Heusler GaMnRu₂ / B3LYP (remark: in its own antiferromagnetic order) / net magnetic moment 0.00 μB/atom